Simulation summary

Compound	Space group	System	Functional	Remark	Result
3C-SiC	F4̄3m, #216	Cr substitutional on C (Cr_C), charge state +2, 2 unpaired electrons, off-site Cr resembling a vacancy-interstitial pair, free-carrier scattering neglected	HSE06 (partly with r²SCAN force constants) + T-matrix and Boltzmann transport	the same calculation in r2SCAN missed its lab check on dopants that give free carriers; the defect's scattering is probably a little low; leaves out scattering by the defect's spin or reorientation; may not be converged in the phonon mesh; rough, as it's largely extrapolated to long waves; from a small supercell, whose images affect the defect strongly; the force constants are rough	lattice thermal conductivity at 300 K for a defect concentration of 1 × 10²¹ cm⁻³ 54.9 W/m·K
zincite (zinc oxide)	-	substitutional K on the Zn site, charge -1, no free-carrier scattering, 1e20 defects/cm³, averaged over directions	r²SCAN + T-matrix and Boltzmann transport	this method missed its lab check on dopants that give free carriers; the defect's scattering is probably a little low	phonon thermal conductivity at 300 K with defect-induced force-constant changes but no mass difference 28.6 W/m·K
β-Ga₂O₃	-	vanadium substitutional on Ga, q = +2 defects on Ga(oct) sites at 1E20/cm³, excl. free-carrier scattering, directional avg.	r²SCAN + T-matrix and Boltzmann transport	this method missed its lab check on dopants that give free carriers; the defect's scattering is probably a little low; the change in the bonds probably reaches beyond the atoms calculated	300 K lattice thermal conductivity with phonon MFPs boundary-limited to 20 nm 5.26 W/m·K; 300 K lattice thermal conductivity with phonon MFPs boundary-limited to 100 nm 8.18 W/m·K; 300 K lattice thermal conductivity with phonon MFPs boundary-limited to 1000 nm 12.2 W/m·K